DFT results

Task: estimate the r2SCAN result for Al4Se3S2 (C2/m).
Answer: ΔH_f -0.8 eV per atom

Task: estimate the AM05 result for Ba3SrCa4Sb4 (Amm2) (remark: doubtful: it includes the strain energy of another functional's geometry).
Answer: ΔH_f -0.9 eV per atom

Task: estimate the HSE06 result for Ba2RuInO6 (Fm-3m) (remark: not the ground state).
Answer: ΔH_f -2.0 eV per atom

Q: What does LDA give for ZnGeO₃ (Amm2)?
A: The ΔH_f is -1.8 eV per atom.